Relaxed structures from a DFT study of these cases:
- a 2-atom Re cluster on bare CoSi2(111), ending in a Si-Co-Si trilayer
- a single Re adatom on bare CoSi2(111), ending in a Si-Co-Si trilayer
- a 3-atom Re cluster on bare CoSi2(111), ending in a Si-Co-Si trilayer
- a 4-atom Re cluster on bare CoSi2(111), ending in a Si-Co-Si trilayer
- a 5-atom Re cluster on bare CoSi2(111), ending in a Si-Co-Si trilayer
- a 6-atom Re cluster on bare CoSi2(111), ending in a Si-Co-Si trilayer

They can include metastable forms and reference structures, such as a clean host or a free molecule. Learned potentials proposed many of the starting structures, and made any amorphous part.

A slab (Co27Re4Si54), relaxed in r2SCAN+rVV10 with the first 27 atoms held:
85
Lattice="11.2586 0 0 -5.6293 9.7502 0 0 0 26.1" pbc="T T F"
Si 0 0 2
Si 3.753 0 2
Si 7.506 0 2
Si -1.876 3.25 2
Si 1.876 3.25 2
Si 5.629 3.25 2
Si -3.753 6.5 2
Si 0 6.5 2
Si 3.753 6.5 2
Co 0 2.167 2.766
Co 3.753 2.167 2.766
Co 7.506 2.167 2.766
Co -1.876 5.417 2.766
Co 1.876 5.417 2.766
Co 5.629 5.417 2.766
Co -3.753 8.667 2.766
Co 0 8.667 2.766
Co 3.753 8.667 2.766
Si 1.876 1.083 3.532
Si 5.629 1.083 3.532
Si 9.382 1.083 3.532
Si 0 4.333 3.532
Si 3.753 4.333 3.532
Si 7.506 4.333 3.532
Si -1.876 7.584 3.532
Si 1.876 7.584 3.532
Si 5.629 7.584 3.532
Si -0.028 2.177 5.031
Si 3.754 2.166 5.013
Si 7.535 2.178 5.031
Si -1.876 5.416 5.009
Si 1.854 5.435 5.031
Si 5.654 5.435 5.031
Si -3.756 8.636 5.031
Si 0.005 8.636 5.031
Si 3.753 8.666 5.032
Co 1.869 1.077 5.814
Co 5.638 1.078 5.814
Co 3.754 4.343 5.814
Co 9.383 1.088 5.894
Co -0.034 4.353 5.858
Co 7.542 4.353 5.858
Co -1.876 7.543 5.858
Co 1.872 7.58 5.894
Co 5.634 7.58 5.894
Si 1.836 3.273 6.572
Si 5.672 3.274 6.573
Si -1.876 9.701 6.573
Si -1.876 3.248 6.722
Si -3.754 6.501 6.722
Si 0.003 6.501 6.722
Si 3.754 6.546 6.674
Si 1.917 9.727 6.674
Si 5.59 9.727 6.674
Si 1.76 1.016 7.991
Si 5.747 1.016 7.991
Si 3.753 4.468 7.991
Si 9.383 1.067 8.209
Si -0.02 4.345 8.164
Si 7.527 4.344 8.163
Si -1.875 7.56 8.163
Si 1.89 7.591 8.209
Si 5.617 7.591 8.209
Si 3.754 2.166 8.855
Co 1.846 3.268 8.862
Co 5.662 3.268 8.863
Co -1.875 9.713 8.863
Co 0.027 0.015 9.057
Co 7.48 0.015 9.058
Co 9.383 3.236 9.055
Co 0.012 6.506 9.055
Co 3.753 6.469 9.057
Co 7.495 6.506 9.055
Si -1.876 5.417 9.634
Si 3.754 8.666 9.59
Si -0.022 2.192 9.814
Si 7.529 2.193 9.813
Si 1.843 5.423 9.813
Si 5.664 5.423 9.811
Si -3.741 8.634 9.812
Si -0.011 8.634 9.813
Re 2.23 1.287 10.483
Re 5.275 1.288 10.483
Re 3.753 3.924 10.484
Re 3.753 2.166 12.165

A slab (Co27Re4Si54, net moment 1 μB), relaxed in r2SCAN+rVV10 with the first 27 atoms held:
85
Lattice="11.2586 0 0 -5.6293 9.7502 0 0 0 26.1" pbc="T T F"
Si 0 0 2
Si 3.753 0 2
Si 7.506 0 2
Si -1.876 3.25 2
Si 1.876 3.25 2
Si 5.629 3.25 2
Si -3.753 6.5 2
Si 0 6.5 2
Si 3.753 6.5 2
Co 0 2.167 2.766
Co 3.753 2.167 2.766
Co 7.506 2.167 2.766
Co -1.876 5.417 2.766
Co 1.876 5.417 2.766
Co 5.629 5.417 2.766
Co -3.753 8.667 2.766
Co 0 8.667 2.766
Co 3.753 8.667 2.766
Si 1.876 1.083 3.532
Si 5.629 1.083 3.532
Si 9.382 1.083 3.532
Si 0 4.333 3.532
Si 3.753 4.333 3.532
Si 7.506 4.333 3.532
Si -1.876 7.584 3.532
Si 1.876 7.584 3.532
Si 5.629 7.584 3.532
Si -0.001 2.167 5.019
Si 3.759 2.171 5.022
Si 7.495 2.173 5.021
Si -1.866 5.423 5.028
Si 1.868 5.422 5.027
Si 5.629 5.41 5.022
Si -3.753 8.667 5.019
Si 0 8.654 5.028
Si 3.752 8.667 5.019
Co 1.888 1.09 5.861
Co 5.628 1.071 5.867
Co 9.366 1.093 5.855
Co 0.002 4.318 5.864
Co 3.741 4.34 5.869
Co 7.516 4.341 5.867
Co -1.889 7.59 5.866
Co 1.89 7.589 5.865
Co 5.629 7.57 5.862
Si 11.256 0.002 6.619
Si 5.629 3.251 6.594
Si 0.002 6.499 6.643
Si -1.879 3.277 6.667
Si 1.88 3.272 6.672
Si -3.734 6.486 6.673
Si 3.735 6.486 6.673
Si -1.855 9.741 6.672
Si 1.852 9.739 6.667
Si 1.863 1.071 8.029
Si 9.374 1.088 8.024
Si 5.633 7.604 8.029
Si 5.63 1.037 8.147
Si 0.003 4.313 8.142
Si 3.716 4.355 8.15
Si 7.546 4.355 8.147
Si -1.89 7.591 8.143
Si 1.895 7.591 8.142
Co 5.632 3.249 8.865
Co 0.004 6.497 8.927
Co 11.237 0.015 8.996
Co -1.859 3.263 9.068
Co 1.862 3.258 9.076
Co -3.734 6.504 9.073
Co 3.739 6.508 9.076
Co -1.87 9.731 9.072
Co 1.874 9.728 9.067
Si -1.827 5.445 9.524
Si 1.835 5.441 9.523
Si 0 8.609 9.524
Si 3.941 2.269 9.749
Si 7.328 2.269 9.746
Si 5.634 5.202 9.749
Si -0.001 2.574 10.209
Si -3.407 8.467 10.191
Si 3.401 8.464 10.207
Re 1.954 1.127 10.383
Re 9.311 1.124 10.388
Re 5.63 7.494 10.382
Re -5.622 9.745 11.38

A slab (Co27Re4Si54, net moment 1.3 μB), relaxed in RPBE with the first 27 atoms held:
85
Lattice="11.2586 0 0 -5.6293 9.7502 0 0 0 26.1" pbc="T T F"
Si 0 0 2
Si 3.753 0 2
Si 7.506 0 2
Si -1.876 3.25 2
Si 1.876 3.25 2
Si 5.629 3.25 2
Si -3.753 6.5 2
Si 0 6.5 2
Si 3.753 6.5 2
Co 0 2.167 2.766
Co 3.753 2.167 2.766
Co 7.506 2.167 2.766
Co -1.876 5.417 2.766
Co 1.876 5.417 2.766
Co 5.629 5.417 2.766
Co -3.753 8.667 2.766
Co 0 8.667 2.766
Co 3.753 8.667 2.766
Si 1.876 1.083 3.532
Si 5.629 1.083 3.532
Si 9.382 1.083 3.532
Si 0 4.333 3.532
Si 3.753 4.333 3.532
Si 7.506 4.333 3.532
Si -1.876 7.584 3.532
Si 1.876 7.584 3.532
Si 5.629 7.584 3.532
Si 0 2.167 5.055
Si 3.741 2.169 5.061
Si 7.517 2.169 5.061
Si -1.873 5.406 5.061
Si 1.873 5.406 5.061
Si 5.629 5.417 5.063
Si -3.761 8.675 5.061
Si 0 8.667 5.052
Si 3.76 8.675 5.061
Co 1.866 1.09 5.923
Co 5.629 1.081 5.919
Co 9.393 1.089 5.924
Co 0 4.321 5.924
Co 3.738 4.325 5.924
Co 7.521 4.325 5.924
Co -1.875 7.585 5.919
Co 1.875 7.585 5.919
Co 5.629 7.601 5.924
Si 3.725 0.016 6.749
Si 7.533 0.016 6.749
Si 0 6.468 6.749
Si 0 0.013 6.798
Si -1.865 3.244 6.799
Si 1.865 3.244 6.799
Si 5.629 3.28 6.76
Si 3.779 6.485 6.76
Si 7.48 6.485 6.76
Si 5.629 1.154 8.161
Si -1.938 7.548 8.161
Si 1.938 7.548 8.161
Si 1.877 1.083 8.252
Si 9.381 1.083 8.252
Si 0 4.335 8.252
Si 3.762 4.339 8.262
Si 7.497 4.339 8.262
Si 5.629 7.573 8.262
Co 3.732 0.012 9.122
Co 7.526 0.012 9.122
Co 5.629 3.255 9.133
Co 0 6.476 9.122
Co 3.757 6.497 9.133
Co 7.501 6.497 9.133
Co 0 0.008 9.164
Co -1.87 3.246 9.164
Co 1.87 3.246 9.164
Si 0 8.667 9.51
Si 5.629 5.417 9.706
Si 0 2.167 9.804
Si 3.689 2.27 9.995
Si 7.569 2.27 9.995
Si -1.934 5.31 9.995
Si 1.934 5.31 9.995
Si -3.874 8.67 9.995
Si 3.874 8.67 9.995
Re 5.629 0.976 10.716
Re -1.784 7.637 10.716
Re 1.783 7.637 10.716
Re 0 8.667 12.107

A slab (Co27Re4Si54), relaxed in RPBE with the first 27 atoms held:
85
Lattice="11.2586 0 0 -5.6293 9.7502 0 0 0 26.1" pbc="T T F"
Si 0 0 2
Si 3.753 0 2
Si 7.506 0 2
Si -1.876 3.25 2
Si 1.876 3.25 2
Si 5.629 3.25 2
Si -3.753 6.5 2
Si 0 6.5 2
Si 3.753 6.5 2
Co 0 2.167 2.766
Co 3.753 2.167 2.766
Co 7.506 2.167 2.766
Co -1.876 5.417 2.766
Co 1.876 5.417 2.766
Co 5.629 5.417 2.766
Co -3.753 8.667 2.766
Co 0 8.667 2.766
Co 3.753 8.667 2.766
Si 1.876 1.083 3.532
Si 5.629 1.083 3.532
Si 9.382 1.083 3.532
Si 0 4.333 3.532
Si 3.753 4.333 3.532
Si 7.506 4.333 3.532
Si -1.876 7.584 3.532
Si 1.876 7.584 3.532
Si 5.629 7.584 3.532
Si -1.876 5.417 5.02
Si -0.028 2.181 5.064
Si 3.753 2.167 5.057
Si 7.534 2.181 5.064
Si 1.849 5.434 5.064
Si 5.656 5.434 5.064
Si -3.754 8.635 5.064
Si 0.001 8.635 5.064
Si 3.753 8.667 5.063
Co 1.863 1.076 5.89
Co 5.642 1.076 5.89
Co 3.753 4.348 5.89
Co -0.045 4.359 5.927
Co 7.55 4.359 5.927
Co -1.877 7.532 5.927
Co 9.382 1.088 5.972
Co 1.872 7.581 5.972
Co 5.633 7.581 5.972
Si 1.83 3.277 6.682
Si 5.676 3.277 6.682
Si -1.877 9.696 6.682
Si 9.382 3.244 6.84
Si 0.005 6.503 6.84
Si 3.753 6.548 6.787
Si 7.5 6.503 6.84
Si 1.918 9.726 6.787
Si 5.588 9.726 6.787
Si 1.764 1.018 8.117
Si 5.742 1.018 8.117
Si 3.753 4.464 8.117
Si 9.382 1.064 8.332
Si -0.028 4.35 8.275
Si 7.534 4.35 8.275
Si -1.876 7.551 8.275
Si 1.893 7.593 8.332
Si 5.613 7.593 8.332
Si 3.753 2.167 9.031
Co 1.831 3.276 9.014
Co 5.674 3.276 9.014
Co -1.876 9.698 9.014
Co 0.03 0.018 9.236
Co 7.476 0.017 9.236
Co 9.382 3.232 9.224
Co 0.016 6.509 9.224
Co 3.753 6.466 9.236
Co 7.49 6.509 9.223
Si -1.877 5.417 9.839
Si 3.753 8.667 9.79
Si -0.029 2.203 10.03
Si 7.534 2.203 10.03
Si 1.831 5.424 10.03
Si 5.675 5.424 10.029
Si -3.736 8.624 10.029
Si -0.017 8.624 10.03
Re 2.224 1.284 10.687
Re 5.282 1.284 10.687
Re 3.753 3.932 10.687
Re 3.753 2.167 12.393

A slab (Co27Re5Si54, net moment 1.3 μB), relaxed in r2SCAN+rVV10 with the first 27 atoms held:
86
Lattice="11.2586 0 0 -5.6293 9.7502 0 0 0 26.1" pbc="T T F"
Si 0 0 2
Si 3.753 0 2
Si 7.506 0 2
Si -1.876 3.25 2
Si 1.876 3.25 2
Si 5.629 3.25 2
Si -3.753 6.5 2
Si 0 6.5 2
Si 3.753 6.5 2
Co 0 2.167 2.766
Co 3.753 2.167 2.766
Co 7.506 2.167 2.766
Co -1.876 5.417 2.766
Co 1.876 5.417 2.766
Co 5.629 5.417 2.766
Co -3.753 8.667 2.766
Co 0 8.667 2.766
Co 3.753 8.667 2.766
Si 1.876 1.083 3.532
Si 5.629 1.083 3.532
Si 9.382 1.083 3.532
Si 0 4.333 3.532
Si 3.753 4.333 3.532
Si 7.506 4.333 3.532
Si -1.876 7.584 3.532
Si 1.876 7.584 3.532
Si 5.629 7.584 3.532
Si 0.003 2.158 5.035
Si 3.752 2.171 5.044
Si 7.495 2.162 5.033
Si -1.879 5.419 5.03
Si 1.877 5.42 5.031
Si 5.615 5.418 5.034
Si -3.766 8.681 5.035
Si -0.003 8.673 5.03
Si 3.741 8.667 5.04
Co 9.375 1.086 5.84
Co 0 4.328 5.845
Co 7.501 4.337 5.846
Co -1.89 7.596 5.842
Co 1.867 7.585 5.846
Co 5.62 7.586 5.84
Co 1.872 1.087 5.876
Co 5.635 1.072 5.863
Co 3.741 4.351 5.865
Si 11.245 0.002 6.636
Si 5.594 3.238 6.646
Si 9.368 3.228 6.637
Si 0.003 6.512 6.616
Si 3.746 6.518 6.648
Si 7.47 6.514 6.633
Si 3.751 0.03 6.665
Si 1.893 3.247 6.665
Si 1.882 9.749 6.651
Si 0.018 4.31 8.024
Si 7.431 4.299 8.044
Si -1.9 7.621 8.023
Si 9.378 1.091 8.126
Si 1.864 7.582 8.121
Si 5.629 7.582 8.123
Si 1.899 1.102 8.177
Si 5.617 1.091 8.158
Si 3.746 4.326 8.16
Co -0.001 0.004 8.94
Co 7.517 0.002 8.968
Co 5.601 3.242 8.981
Co 9.357 3.223 8.968
Co 1.865 3.292 9.037
Co -0.015 6.502 8.968
Co 3.754 6.522 8.968
Co 7.463 6.503 8.966
Co -1.85 9.733 9.033
Si -1.914 5.404 9.391
Si 3.74 2.166 9.529
Si 3.764 8.686 9.521
Si -0.003 2.036 9.745
Si 7.453 2.07 9.741
Si 5.509 5.433 9.746
Si -3.869 8.748 9.743
Si 2.015 5.549 9.869
Si 0.175 8.744 9.876
Re -0.025 4.377 10.488
Re 7.535 4.36 10.529
Re -1.855 7.553 10.486
Re 0.268 6.662 11.465
Re -1.902 5.411 11.854

A slab (Co27Re5Si54, net moment 0.6 μB), relaxed in r2SCAN+rVV10 with the first 27 atoms held:
86
Lattice="11.2586 0 0 -5.6293 9.7502 0 0 0 26.1" pbc="T T F"
Si 0 0 2
Si 3.753 0 2
Si 7.506 0 2
Si -1.876 3.25 2
Si 1.876 3.25 2
Si 5.629 3.25 2
Si -3.753 6.5 2
Si 0 6.5 2
Si 3.753 6.5 2
Co 0 2.167 2.766
Co 3.753 2.167 2.766
Co 7.506 2.167 2.766
Co -1.876 5.417 2.766
Co 1.876 5.417 2.766
Co 5.629 5.417 2.766
Co -3.753 8.667 2.766
Co 0 8.667 2.766
Co 3.753 8.667 2.766
Si 1.876 1.083 3.532
Si 5.629 1.083 3.532
Si 9.382 1.083 3.532
Si 0 4.333 3.532
Si 3.753 4.333 3.532
Si 7.506 4.333 3.532
Si -1.876 7.584 3.532
Si 1.876 7.584 3.532
Si 5.629 7.584 3.532
Si 3.74 2.148 5.032
Si 7.497 2.141 5.048
Si -0.004 2.158 5.044
Si -1.85 5.41 5.031
Si 1.859 5.418 5.037
Si 5.624 5.413 5.02
Si -3.741 8.688 5.027
Si 0.008 8.703 5.019
Si 3.702 8.694 5.038
Co 3.757 4.325 5.814
Co 7.517 4.335 5.827
Co -1.836 7.595 5.84
Co 5.604 7.608 5.789
Co 1.877 1.066 5.897
Co 5.612 1.076 5.892
Co 9.373 1.085 5.897
Co 0.002 4.32 5.895
Co 1.828 7.607 5.868
Si -3.763 6.522 6.489
Si 5.636 3.242 6.63
Si 3.707 6.515 6.565
Si -0.013 0.03 6.681
Si 3.753 0.024 6.718
Si 7.487 0.017 6.721
Si 1.876 3.229 6.663
Si 9.384 3.244 6.688
Si 0.028 6.467 6.707
Si 3.723 4.33 7.998
Si 7.497 4.367 8.029
Si -1.764 7.612 8.027
Si 5.529 7.627 7.978
Si 1.891 1.067 8.2
Si 5.598 1.117 8.207
Si 9.368 1.073 8.213
Si 0.04 4.31 8.181
Si 1.84 7.595 8.174
Co -3.792 6.675 8.726
Co 3.704 6.495 8.861
Co 1.935 3.243 9.008
Co 5.639 3.33 8.969
Co 9.349 3.256 9.046
Co 7.452 0.017 9.059
Co 0.036 6.463 9.111
Co -1.909 9.715 9.133
Co 5.63 9.679 9.068
Si 0.011 2.148 9.569
Si 3.779 2.169 9.693
Si 7.463 2.193 9.688
Si 1.892 5.376 9.702
Si 3.662 8.672 9.705
Si 0.03 8.671 9.809
Si -1.469 5.106 10.075
Si -3.873 8.948 10.161
Re 4.255 4.673 10.379
Re 7.348 4.828 10.395
Re 5.599 7.065 10.383
Re -2.078 7.392 10.407
Re -3.912 6.928 11.98
Si 5.617 5.227 12.246

A slab (Co27Re5Si54, net moment 1.6 μB), relaxed in r2SCAN+rVV10 with the first 27 atoms held:
86
Lattice="11.2586 0 0 -5.6293 9.7502 0 0 0 26.1" pbc="T T F"
Si 0 0 2
Si 3.753 0 2
Si 7.506 0 2
Si -1.876 3.25 2
Si 1.876 3.25 2
Si 5.629 3.25 2
Si -3.753 6.5 2
Si 0 6.5 2
Si 3.753 6.5 2
Co 0 2.167 2.766
Co 3.753 2.167 2.766
Co 7.506 2.167 2.766
Co -1.876 5.417 2.766
Co 1.876 5.417 2.766
Co 5.629 5.417 2.766
Co -3.753 8.667 2.766
Co 0 8.667 2.766
Co 3.753 8.667 2.766
Si 1.876 1.083 3.532
Si 5.629 1.083 3.532
Si 9.382 1.083 3.532
Si 0 4.333 3.532
Si 3.753 4.333 3.532
Si 7.506 4.333 3.532
Si -1.876 7.584 3.532
Si 1.876 7.584 3.532
Si 5.629 7.584 3.532
Si 0.005 2.143 5.024
Si 7.5 2.143 5.024
Si 3.753 2.152 5.026
Si -1.876 5.415 5.026
Si 1.902 5.421 5.036
Si 5.604 5.422 5.036
Si -3.776 8.691 5.031
Si 0.024 8.691 5.032
Si 3.752 8.688 4.99
Co 0.017 4.315 5.834
Co 7.489 4.315 5.834
Co -1.877 7.6 5.814
Co 1.925 7.616 5.85
Co 5.58 7.617 5.849
Co 1.867 1.088 5.898
Co 5.639 1.089 5.898
Co 9.382 1.06 5.864
Co 3.753 4.312 5.888
Si 0.046 6.519 6.539
Si 7.459 6.518 6.534
Si 9.382 3.236 6.598
Si 3.753 0.057 6.668
Si 1.914 3.229 6.678
Si 5.593 3.229 6.679
Si 3.753 6.472 6.665
Si -5.605 9.748 6.711
Si 1.852 9.748 6.712
Si 9.381 1.099 8.025
Si 0.098 4.248 8.037
Si 7.409 4.249 8.039
Si -1.873 7.757 8.017
Si 1.897 7.624 8.135
Si 5.607 7.624 8.134
Si 1.871 1.079 8.2
Si 5.635 1.079 8.2
Si 3.753 4.304 8.202
Si -1.874 5.417 8.812
Co -3.775 6.568 8.793
Co 0.023 6.567 8.803
Co 3.753 0.013 9.04
Co 9.38 3.216 8.973
Co 3.753 6.47 8.963
Co 1.838 3.246 9.074
Co 5.668 3.246 9.074
Co -5.612 9.747 9.126
Co 1.857 9.746 9.127
Si 3.753 2.176 9.613
Si 1.917 5.476 9.693
Si 5.592 5.477 9.693
Si -3.744 8.665 9.727
Si -0.012 8.662 9.729
Si 3.753 8.375 9.902
Si 0.163 2.214 10.072
Si 7.344 2.22 10.073
Re 9.38 0.937 10.366
Re -1.888 7.136 10.438
Re -0.317 4.658 10.49
Re 7.833 4.674 10.496
Re 9.38 3.136 11.542

A slab (Co27Re5Si54, net moment 1.9 μB), relaxed in r2SCAN+rVV10 with the first 27 atoms held:
86
Lattice="11.2586 0 0 -5.6293 9.7502 0 0 0 26.1" pbc="T T F"
Si 0 0 2
Si 3.753 0 2
Si 7.506 0 2
Si -1.876 3.25 2
Si 1.876 3.25 2
Si 5.629 3.25 2
Si -3.753 6.5 2
Si 0 6.5 2
Si 3.753 6.5 2
Co 0 2.167 2.766
Co 3.753 2.167 2.766
Co 7.506 2.167 2.766
Co -1.876 5.417 2.766
Co 1.876 5.417 2.766
Co 5.629 5.417 2.766
Co -3.753 8.667 2.766
Co 0 8.667 2.766
Co 3.753 8.667 2.766
Si 1.876 1.083 3.532
Si 5.629 1.083 3.532
Si 9.382 1.083 3.532
Si 0 4.333 3.532
Si 3.753 4.333 3.532
Si 7.506 4.333 3.532
Si -1.876 7.584 3.532
Si 1.876 7.584 3.532
Si 5.629 7.584 3.532
Si -0.028 2.177 5.028
Si 3.755 2.166 5.026
Si 7.536 2.172 5.027
Si -1.861 5.408 5.004
Si 1.853 5.435 5.028
Si 5.661 5.435 5.035
Si -3.753 8.63 5.035
Si 0.011 8.638 5.027
Si 3.75 8.668 5.037
Co 1.854 1.07 5.809
Co 5.651 1.071 5.818
Co 3.753 4.359 5.809
Co 9.383 1.092 5.914
Co -0.026 4.348 5.862
Co 7.554 4.347 5.853
Co -1.865 7.535 5.853
Co 1.869 7.578 5.914
Co 5.629 7.583 5.899
Si 5.661 3.273 6.547
Si -1.88 9.711 6.547
Si 1.846 3.268 6.571
Si -1.866 3.247 6.725
Si 0.008 6.492 6.725
Si 3.75 6.546 6.678
Si 7.503 6.501 6.694
Si 1.914 9.729 6.686
Si 5.588 9.729 6.678
Si 1.775 1.022 7.991
Si 5.757 1.01 8.024
Si 3.755 4.452 7.991
Si 0.004 4.331 8.15
Si 7.539 4.339 8.148
Si -1.864 7.551 8.148
Si 9.372 1.073 8.224
Si 1.881 7.597 8.224
Si 5.606 7.597 8.211
Si 3.783 2.15 8.849
Co 5.676 3.27 8.819
Co -1.87 9.7 8.818
Co 1.889 3.243 8.882
Co 7.501 6.503 9.014
Co 0.029 0.038 9.072
Co 7.483 0.013 9.077
Co -1.866 3.238 9.073
Co 0.015 6.497 9.073
Co 3.735 6.457 9.072
Si -1.895 5.427 9.607
Si 3.758 8.664 9.61
Si 7.484 2.196 9.796
Si 5.707 5.45 9.764
Si -3.743 8.583 9.764
Si -0.037 8.671 9.796
Si -0.032 2.193 9.873
Si 1.838 5.431 9.874
Re 2.232 1.186 10.497
Re 5.203 1.329 10.546
Re 3.842 3.975 10.497
Re 1.511 3.461 11.422
Re 3.567 2.274 12.256

A slab (Co27Re5Si54, net moment 0.7 μB), relaxed in r2SCAN+rVV10 with the first 27 atoms held:
86
Lattice="11.2586 0 0 -5.6293 9.7502 0 0 0 26.1" pbc="T T F"
Si 0 0 2
Si 3.753 0 2
Si 7.506 0 2
Si -1.876 3.25 2
Si 1.876 3.25 2
Si 5.629 3.25 2
Si -3.753 6.5 2
Si 0 6.5 2
Si 3.753 6.5 2
Co 0 2.167 2.766
Co 3.753 2.167 2.766
Co 7.506 2.167 2.766
Co -1.876 5.417 2.766
Co 1.876 5.417 2.766
Co 5.629 5.417 2.766
Co -3.753 8.667 2.766
Co 0 8.667 2.766
Co 3.753 8.667 2.766
Si 1.876 1.083 3.532
Si 5.629 1.083 3.532
Si 9.382 1.083 3.532
Si 0 4.333 3.532
Si 3.753 4.333 3.532
Si 7.506 4.333 3.532
Si -1.876 7.584 3.532
Si 1.876 7.584 3.532
Si 5.629 7.584 3.532
Si 3.747 2.144 5.025
Si 7.504 2.133 5.04
Si 0.005 2.155 5.037
Si -1.843 5.408 5.025
Si 1.865 5.416 5.029
Si 5.629 5.411 5.013
Si -3.74 8.684 5.022
Si 0.012 8.695 5.01
Si 3.707 8.688 5.027
Co 3.765 4.322 5.816
Co 7.525 4.327 5.827
Co -1.833 7.589 5.843
Co 5.605 7.603 5.788
Co 1.884 1.063 5.899
Co 5.62 1.071 5.893
Co 9.383 1.081 5.901
Co 0.01 4.318 5.897
Co 1.834 7.606 5.87
Si -3.759 6.514 6.491
Si 5.649 3.238 6.636
Si 3.712 6.511 6.579
Si -0.001 0.021 6.689
Si 3.764 0.016 6.725
Si 7.497 0.01 6.734
Si -1.863 3.238 6.697
Si 1.889 3.223 6.668
Si 0.038 6.463 6.716
Si 3.738 4.328 7.997
Si 7.505 4.364 8.031
Si -1.749 7.609 8.033
Si 5.53 7.618 7.972
Si 1.905 1.059 8.195
Si 5.613 1.115 8.204
Si 9.378 1.068 8.214
Si 0.054 4.302 8.178
Si 1.855 7.59 8.175
Co -3.781 6.672 8.72
Co 3.719 6.491 8.881
Co 1.952 3.235 9.012
Co 5.654 3.325 8.969
Co 7.464 0.011 9.065
Co 9.367 3.247 9.05
Co 0.05 6.454 9.118
Co -1.89 9.709 9.135
Co 5.647 9.665 9.075
Si 0.03 2.136 9.569
Si 3.794 2.159 9.695
Si 7.479 2.188 9.696
Si 1.902 5.364 9.708
Si 3.679 8.665 9.705
Si 0.039 8.651 9.811
Si -1.437 5.092 10.077
Si -3.846 8.96 10.167
Re 4.268 4.659 10.379
Re 7.385 4.828 10.403
Re 5.642 7.053 10.381
Re -2.088 7.366 10.414
Re -3.904 6.912 12.004
Si 5.634 5.205 12.242

A slab (Co27Re5Si54, net moment 0.8 μB), relaxed in RPBE with the first 27 atoms held:
86
Lattice="11.2586 0 0 -5.6293 9.7502 0 0 0 26.1" pbc="T T F"
Si 0 0 2
Si 3.753 0 2
Si 7.506 0 2
Si -1.876 3.25 2
Si 1.876 3.25 2
Si 5.629 3.25 2
Si -3.753 6.5 2
Si 0 6.5 2
Si 3.753 6.5 2
Co 0 2.167 2.766
Co 3.753 2.167 2.766
Co 7.506 2.167 2.766
Co -1.876 5.417 2.766
Co 1.876 5.417 2.766
Co 5.629 5.417 2.766
Co -3.753 8.667 2.766
Co 0 8.667 2.766
Co 3.753 8.667 2.766
Si 1.876 1.083 3.532
Si 5.629 1.083 3.532
Si 9.382 1.083 3.532
Si 0 4.333 3.532
Si 3.753 4.333 3.532
Si 7.506 4.333 3.532
Si -1.876 7.584 3.532
Si 1.876 7.584 3.532
Si 5.629 7.584 3.532
Si 0.005 2.171 5.05
Si 7.501 2.171 5.05
Si 3.753 2.146 5.05
Si -1.876 5.408 5.061
Si 1.881 5.415 5.056
Si 5.625 5.415 5.055
Si -3.738 8.667 5.054
Si -0.014 8.667 5.055
Si 3.753 8.669 5.06
Co 1.867 1.081 5.912
Co 5.64 1.081 5.912
Co 9.382 1.095 5.916
Co 0.016 4.334 5.948
Co 3.753 4.305 5.926
Co 7.491 4.334 5.948
Co 1.855 7.594 5.92
Co 5.651 7.594 5.92
Co -1.876 7.561 5.956
Si 3.753 0.007 6.737
Si 3.753 6.503 6.651
Si -5.627 9.749 6.749
Si 1.874 9.749 6.749
Si 1.889 3.227 6.777
Si 5.618 3.228 6.777
Si -1.876 3.272 6.752
Si 0.024 6.496 6.791
Si 7.482 6.497 6.791
Si 9.382 1.161 8.138
Si 1.89 1.067 8.217
Si 5.615 1.067 8.217
Si -0.013 4.311 8.205
Si 3.754 4.265 8.242
Si 7.52 4.311 8.205
Si -1.876 7.519 8.205
Si 1.83 7.6 8.235
Si 5.675 7.599 8.234
Co 3.753 6.49 8.942
Co -1.877 9.723 9.086
Co 0.019 0.044 9.154
Co 7.485 0.046 9.156
Co 1.88 3.182 9.198
Co 5.627 3.182 9.2
Co -1.876 3.287 9.154
Co 0.018 6.48 9.221
Co 7.488 6.481 9.221
Si 3.753 2.103 9.705
Si 2.089 5.491 9.899
Si 5.416 5.493 9.901
Si 3.752 8.431 9.873
Si -3.925 8.706 9.945
Si 0.171 8.705 9.942
Si -1.876 5.497 10.277
Si 0.352 1.942 10.435
Si 7.155 1.942 10.441
Re 9.383 0.958 10.551
Re -1.877 7.83 10.649
Re 0.152 4.322 10.668
Re 7.353 4.323 10.668
Re 9.381 3.159 11.626
